One Ne atom in amorphous GeSe2 (at one cell's bottleneck, in a ring of 10 Ge and 10 Se atoms, centred 2.5 Å from the nearest atom of the undisturbed glass, closest contact Ne to Se 2.78 Å) was studied in r²SCAN+rVV10 (remark: a learned potential made the glass), where its length of the hop over the barrier equals 6.1 Å, its largest net move of an atom of the glass in the hop over the barrier equals 0.0 Å, its barrier of that single hop from its shallower side (at coarser settings) equals 0.31 eV and its barrier of that single hop from its deeper side (at coarser settings) equals 0.32 eV. Within HSE06 hybrid DFT, an O vacancy with 2 N in place of 2 O beside it near the interface of SiO2 on the polar faces of GaN (0.7 Å deep in a-SiO$_2$ on Ga-face GaN (0001), interface 1) (remark: one site in one model; one charge is only metastable; the defect moves or rebonds away from this site; includes a wider rearrangement of the stack; this method missed its lab check) is found to have a transition level above valence band of GaN (0/-1) of 3.40 eV and a transition level above valence band of GaN (-1/-2) of 3.86 eV. A surface Ta atom (bonded to 10 Ta, and to Cl of the adsorbate; 0.1 Å above the adsorbate-free surface's top heavy atom; one of 5 alike) beside reacted TaCl5 (split into Cl3Ta (on Ta) and 2 × Cl (on Ta)) on bare Ta(110) (coverage 0.81 per nm²) was studied in r²SCAN ΔSCF on r²SCAN+rVV10 geometries (remark: its lab check passed, but had no case like this; other products may be lower), where its core-level Ta 4f7/2 binding energy (from the Fermi level, calibrated to one measured line) equals 22.09 eV, its core-level Ta 4f7/2 binding-energy shift (relative to the substrate's own line) equals 0.52 eV, its initial-state part of the Ta 4f7/2 shift (relative to the substrate's own line) equals 0.62 eV and its final-state (screening) part of the Ta 4f7/2 shift (relative to the substrate's own line) equals -0.10 eV. A Zn atom (neighbours O at 1.96, 1.97, 1.97 and 1.98 Å; nearest metal Ga at 3.04 Å; 4.7 Å from the defect) at an O vacancy holding one H (charge 0; as H on metal; the missing O was bonded to 2 In and 2 Zn; nearest metals In at 1.9 Å, Zn at 2.2 Å, In at 2.3 Å, Zn at 2.3 Å and In at 3.3 Å) in a-In–Ga–Zn–O with cation ratio In:Ga:Zn = 4:2:3 was studied in LAK on r²SCAN geometries (remark: not checked against measurements; a learned potential made the glass; the isotropic part lacks core polarization; this form is never the stable one in HSE06), where its isotropic ⁶⁷Zn hyperfine coupling equals 9.4 MHz, its principal ⁶⁷Zn hyperfine value (smallest in size) equals 8.4 MHz, its principal ⁶⁷Zn hyperfine value (middle in size) equals 9.1 MHz and its principal ⁶⁷Zn hyperfine value (largest in size) equals 10.7 MHz. A substitutional barium impurity at the cadmium site in zinc-blende CdTe (F$\bar{4}$3m) (chemical potentials referenced to the elemental phases) was studied in HSE06 hybrid DFT (remark: not checked against measurements), where its formation energy with Fermi level in mid gap equals -1.31 eV, its most stable charge with Fermi level in mid gap equals 0.00 e and its formation energy with Fermi level at valence band top (charge 0) equals -1.31 eV. a single Hf atom adsorbed on Rh(100) was studied in RPBE (remark: the same calculation in r2SCAN+rVV10 missed its lab check on metal adatoms), where its adsorption energy from the free atom (negative if bound) equals -7.425 eV. Within binary-encounter-Bethe (BEB) theory on Hartree-Fock orbitals with an ωB97M-V threshold, gaseous Cu(acac)(thf) (name: (acetylacetonato)(tetrahydrofuran)copper) (remark: not checked against measurements; its ionization threshold is unsure) is found to have a total electron-impact ionization cross section at 8 eV of 0.105 Å², a total electron-impact ionization cross section at 10 eV of 0.650 Å², a total electron-impact ionization cross section at 12 eV of 1.26 Å², a total electron-impact ionization cross section at 15 eV of 2.96 Å², a total electron-impact ionization cross section at 20 eV of 8.01 Å² and a total electron-impact ionization cross section at 30 eV of 16.6 Å². CH2NCH adsorbed on Pt(111) was studied in rev-vdW-DF2 (remark: this method missed its lab check), where its formation energy (against CH4(g), NH3(g) and H2(g)) equals 2.36 eV. the decomposition of SiH$_3$CH$_3$* to SiH$_2$CH$_3$* + H* over silicon-terminated NbSi$_2$(10$\bar{1}$2) with preadsorbed fluorine (16.3 atoms/nm²) (A = 1.53 nm²) was studied in harmonic transition-state theory on RPBE//rev-vdW-DF2 (remark: the surface itself rearranges; it may split as it lands; the layer has a lower arrangement that the search missed; the layer rearranges into a higher form than its reference, and a lower one may exist; may include a further rebuilding of the surface; the reactant is unbound in this method, so this means little), where its log10 of the forward rate constant in s⁻¹ (200 °C) equals -11.6, its log10 of the forward rate constant in s⁻¹ (300 °C) equals -7.6 and its log10 of the forward rate constant in s⁻¹ (400 °C) equals -4.8. a near-interface V_O–N defect in the o-Hf$_{0.5}$Zr$_{0.5}$O$_2$(100)/a-SiO$_2$ stack (depth into orthorhombic Hf$_{0.5}$Zr$_{0.5}$O$_2$ from interface 1: 0.7 Å) was studied in HSE06 hybrid DFT (remark: one site in one model; a lower state of another sort isn't counted; the defect moves or rebonds away from this site; includes a wider rearrangement of the stack; its depth differs with its charge; not checked against measurements), where its binding energy (positive if bound) relative to a free N atom (Fermi level at the VBM of orthorhombic Hf0.5Zr0.5O2) equals 8.37 eV. a bilayer of GaSe-type GaInTe2 (Te-Ga-In-Te from the bottom) in AbbA BccB stacking (sites lettered from the bottom, anions in capitals) was studied in rev-vdW-DF2 (remark: not checked against measurements; sensitive to the choice of valence shells), where its interlayer spacing between the facing atomic planes equals 3.298 Å. Within rev-vdW-DF2//r²SCAN+rVV10, the reaction Si (adatom) + Ga (top layer) → Si (top layer) + Ga (adatom) (an adatom's exchange into the top layer) on clean GaP (110) (surface supercell of 1.25 nm²) (remark: not checked against measurements) is found to have an activation barrier (largest rise from a minimum to a saddle) of 0.55 eV and a reverse barrier (largest rise from a minimum to a saddle) of 1.64 eV.